Calculated properties

At the PBEsol level, Si transport along the (10-13)/[1-210] symmetric tilt grain boundary in hexagonal close-packed Ru (remark: the same calculation in r2SCAN missed its lab check) shows a total activation energy for diffusion along [1-210] of 3.31 eV, a total activation energy for diffusion along [30-3-2] of 4.81 eV, an activation energy difference relative to bulk diffusion, along the easiest direction of -1.31 eV and a minimum Qgb plus segregation energy, relative to lattice diffusion of -2.04 eV.
At the r2SCAN level, O hopping along the Rh/TiN coincidence interface (Rh(111) ∥ TiN(111), N-terminated) (lattices matched 16:13 by surface cells, in-plane rotation 13.9°, TiN lattice strained to fit by -0.4% and -0.4%) (remark: this method missed its lab check; an idealized interface; metastable, as the host can rebuild around the defect) shows a total activation energy for diffusion along [-101] of 1.86 eV, a total activation energy for diffusion along [1-21] of 1.86 eV, an activation energy difference relative to bulk diffusion, along the easiest direction of 0.33 eV and a minimum Qgb plus segregation energy, relative to lattice diffusion of -0.88 eV.
At the RPBE level, F transport along the Σ9 (221) symmetric [1-10]-tilt grain boundary in face-centered cubic Rh (remark: the same calculation in r2SCAN missed its lab check) shows a total activation energy for diffusion along [1-10] of 0.56 eV, a total activation energy for diffusion along [11-4] of 1.97 eV, an activation energy difference relative to bulk diffusion, along the easiest direction of -1.76 eV and a minimum Qgb plus segregation energy, relative to lattice diffusion of -2.90 eV.
At the PBEsol level, F diffusion along the Σ3 (110) twist grain boundary in bcc Mo (remark: the same calculation in r2SCAN missed its lab check) shows a total activation energy for diffusion along [1-12] of 0.64 eV, a total activation energy for diffusion along [1-1-1] of 0.71 eV, an activation energy difference relative to bulk diffusion, along the easiest direction of -0.02 eV and a minimum Qgb plus segregation energy, relative to lattice diffusion of -0.71 eV.
At the r2SCAN level, Cl diffusion along the fcc Cu Σ3[1-10](112) STGB (remark: this method missed its lab check; may depend on the cell's width) shows a total activation energy for diffusion along [1-10] of 1.03 eV, an activation energy difference relative to bulk diffusion, along the easiest direction of -0.41 eV and a minimum Qgb plus segregation energy, relative to lattice diffusion of -1.06 eV.
At the PBEsol level, Cu diffusion along the coincidence interface of Ru(0001) with bcc Ta(110) (surface cell ratio 6:5, misorientation 19.5°, Ta strain ε1 = 0.2%, ε2 = -1.8%) (remark: the same calculation in r2SCAN missed its lab check; an idealized interface; metastable, as the host can rebuild around the defect) shows a total activation energy for diffusion along [2-1-10] of 3.67 eV and a total activation energy for diffusion along [01-10] of 3.82 eV.
According to RPBE, Cu diffusion along the Σ13 (510)[001] symmetric tilt grain boundary in fcc Al (remark: the same calculation in r2SCAN missed its lab check) has a total activation energy for diffusion along [001] of 0.37 eV.
At the RPBE level, interfacial diffusion of S at the Rh(111)/TaN(0001) coincidence interface with N-terminated WC-type TaN (lattices matched 16:13 by surface cells, in-plane rotation 13.9°, TaN lattice strained to fit by 1.5% and 1.5%) (remark: the same calculation in r2SCAN missed its lab check; an idealized interface) shows a total activation energy for diffusion along [-101] of 1.30 eV, a total activation energy for diffusion along [1-21] of 1.30 eV, an activation energy difference relative to bulk diffusion, along the easiest direction of -0.77 eV and a minimum Qgb plus segregation energy, relative to lattice diffusion of -2.22 eV.
At the PBEsol level, Al diffusion along the Σ5 (210)[001] symmetric tilt grain boundary in fcc Ir (remark: the same calculation in r2SCAN missed its lab check) shows a total activation energy for diffusion along [001] of 2.66 eV, a total activation energy for diffusion along [1-20] of 3.42 eV, an activation energy difference relative to bulk diffusion, along the easiest direction of -1.79 eV and a minimum Qgb plus segregation energy, relative to lattice diffusion of -2.25 eV.
According to PBEsol, H diffusion along the (10-11)[1-210] symmetric tilt grain boundary in hcp Ti (remark: the same calculation in r2SCAN missed its lab check) has a total activation energy for diffusion along [1-210] of 0.42 eV, a total activation energy for diffusion along [10-1-2] of 0.55 eV, an activation energy difference relative to bulk diffusion, along the easiest direction of -0.12 eV and a minimum Qgb plus segregation energy, relative to lattice diffusion of -0.21 eV.
According to PBEsol, diffusive transport of fluorine in the bulk of tungsten (remark: the same calculation in r2SCAN missed its lab check) has a sum of migration energy and any defect formation energy of 1.04 eV.
At the RPBE level, H diffusion along the coincidence interface of Ir(111) with Ti-terminated TiN(111) (matched at 16:13 surface cells, rotated by 13.9°, TiN strained by 0.8% and 0.8%) (remark: the same calculation in r2SCAN missed its lab check; an idealized interface) shows a total activation energy for diffusion along [-101] of 0.43 eV, a total activation energy for diffusion along [1-21] of 0.43 eV, an activation energy difference relative to bulk diffusion, along the easiest direction of 0.12 eV and a minimum Qgb plus segregation energy, relative to lattice diffusion of -0.61 eV.
At the PBEsol level, H diffusion along the coincidence interface of Rh(111) with bcc Ta(110) (matched at 6:5 surface cells, rotated by 19.5°, Ta strained by -0.4% and -2.4%) (remark: the same calculation in r2SCAN missed its lab check; an idealized interface; metastable, as the host can rebuild around the defect; the defect probably lies lower away from the interface) shows a total activation energy for diffusion along [-101] of 0.53 eV, a total activation energy for diffusion along [1-21] of 0.53 eV, an activation energy difference relative to bulk diffusion, along the easiest direction of 0.04 eV and a minimum Qgb plus segregation energy, relative to lattice diffusion of -0.08 eV.
According to r2SCAN, Sn diffusion along the coincidence interface of Mo(001) with TiN(001) (lattices matched 8:9 by surface cells, in-plane rotation 45°, TiN lattice strained to fit by -0.7% and -0.7%) (remark: this method missed its lab check; an idealized interface) has a total activation energy for diffusion along [010] of 3.05 eV, a total activation energy for diffusion along [-100] of 3.05 eV, an activation energy difference relative to bulk diffusion, along the easiest direction of -1.10 eV and a minimum Qgb plus segregation energy, relative to lattice diffusion of -2.42 eV.
At the PBEsol level, Cu diffusion along the coincidence interface of Rh(111) with Si-terminated 3C-SiC(111) (matched at 4:3 surface cells, rotated by 30°, SiC strained by 0.7% and 0.7%) (remark: the same calculation in r2SCAN missed its lab check; an idealized interface) shows a total activation energy for diffusion along [-101] of 3.27 eV and a total activation energy for diffusion along [1-21] of 3.27 eV.
According to r2SCAN, C diffusion in fcc Au (bulk) (remark: this method missed its lab check) has a sum of migration energy and any defect formation energy of 0.52 eV.
At the r2SCAN level, Ge self-diffusion along the Σ9 (221)[1-10] symmetric tilt grain boundary in diamond-cubic Ge (charge 0) (remark: not checked against measurements) shows a total activation energy for diffusion along [1-10] of 3.22 eV and a total activation energy for diffusion along [11-4] of 3.42 eV.
According to PBEsol, Ge diffusion along the coincidence interface between Ru (0001) and the Ti-terminated (111) face of TiN (lattices matched 16:13 by surface cells, in-plane rotation 13.9°, TiN lattice strained to fit by 0.3% and 0.3%) (remark: the same calculation in r2SCAN missed its lab check; an idealized interface) has a total activation energy for diffusion along [2-1-10] of 3.78 eV, a total activation energy for diffusion along [01-10] of 3.78 eV, an activation energy difference relative to bulk diffusion, along the easiest direction of -0.97 eV and a minimum Qgb plus segregation energy, relative to lattice diffusion of -1.69 eV.
At the PBEsol level, interfacial diffusion of Mo at the Rh(111)/α-Al2O3(0001) coincidence interface with Al termination (lattices matched 3:1 by surface cells, in-plane rotation 30°, Al2O3 lattice strained to fit by -2.2% and -2.2%) (remark: the same calculation in r2SCAN missed its lab check; an idealized interface; the cell's two interfaces act on each other across the thin layer) shows a total activation energy for diffusion along [-101] of 2.85 eV, a total activation energy for diffusion along [1-21] of 2.85 eV, an activation energy difference relative to bulk diffusion, along the easiest direction of -1.38 eV and a minimum Qgb plus segregation energy, relative to lattice diffusion of -1.67 eV.
According to DD-PBE0, Si self-diffusion along the Σ19 (331)[1-10] symmetric tilt grain boundary in diamond-cubic Si (defect charge state 0) (remark: not checked against measurements) has a total activation energy for diffusion along [1-10] of 2.89 eV and a total activation energy for diffusion along [11-6] of 3.95 eV.
At the RPBE level, Sc diffusion along the coincidence interface of Rh(111) with O-terminated α-quartz SiO2(0001) (matched at 13:4 surface cells, rotated by 13.9°, SiO2 strained by -1.5% and -1.5%) (remark: the same calculation in r2SCAN missed its lab check; an idealized interface; metastable, as the host can rebuild around the defect) shows a total activation energy for diffusion along [-101] of 1.54 eV, a total activation energy for diffusion along [1-21] of 1.54 eV, an activation energy difference relative to bulk diffusion, along the easiest direction of -1.70 eV and a minimum Qgb plus segregation energy, relative to lattice diffusion of -4.38 eV.
According to r2SCAN, O diffusion along the coincidence interface of Ru(0001) with β-Si3N4(0001) (lattices matched 25:3 by surface cells, in-plane rotation 30°, Si3N4 lattice strained to fit by 2.6% and 2.6%) (remark: this method missed its lab check; an idealized interface) has a total activation energy for diffusion along [2-1-10] of 2.19 eV, a total activation energy for diffusion along [01-10] of 2.19 eV, an activation energy difference relative to bulk diffusion, along the easiest direction of 1.06 eV and a minimum Qgb plus segregation energy, relative to lattice diffusion of -2.39 eV.
According to PBEsol, Hf hopping along the Cu/TiN coincidence interface (Cu(111) ∥ TiN(111), Ti-terminated) (lattices matched 4:3 by surface cells, in-plane rotation 30°, TiN lattice strained to fit by -2.4% and -2.4%) (remark: the same calculation in r2SCAN missed its lab check; an idealized interface) has a total activation energy for diffusion along [-101] of 1.33 eV and a total activation energy for diffusion along [1-21] of 1.33 eV.
According to RPBE, interfacial diffusion of Pt at the Cu(111)/TaN(0001) coincidence interface with Ta-terminated WC-type TaN (lattices matched 4:3 by surface cells, in-plane rotation 30°, TaN lattice strained to fit by -0.6% and -0.6%) (remark: the same calculation in r2SCAN missed its lab check; an idealized interface; may depend on the cell's width) has a total activation energy for diffusion along [-101] of 1.25 eV, a total activation energy for diffusion along [1-21] of 1.25 eV, an activation energy difference relative to bulk diffusion, along the easiest direction of -0.80 eV and a minimum Qgb plus segregation energy, relative to lattice diffusion of -1.25 eV.